crystal; symmetry; theory; compression modulus [GPa]
CoPt3Cu8Al2; Pm, no. 6; MACE-MPA-0 (machine-learned potential); 151
LaRhSn3; I4mm, no. 107; GGA-PBEsol; 85
In2Al5P2As5; R3m, no. 160; PET-MAD-S 1.6 (machine-learned potential); 67
Sr3Mn2NiO9; P-3m1, no. 164; PET-OMat-S (machine-learned potential); 123
ordered Ba0.5Sr0.5Tl2S2; P2/m, no. 10; r2SCAN+rVV10; 29
Hg2ZnCdS4; Cm; GGA-PBEsol; 64
Nb4VGe3; I4/mcm; PET-MAD-S 1.6 (machine-learned potential); 172
BaMg2Au4Zn; R-3m, no. 166; PET-OMAD-S (machine-learned potential); 63
Cs2InBr5; P4/mmm, no. 123; vdW-DF3-opt2; 13
WMn2Si; Cmmm, no. 65; GGA-PBEsol; 290
CoPS; Pca21; r²SCAN; 159
Rh2CoAl3; P4/mmm, no. 123; r²SCAN; 203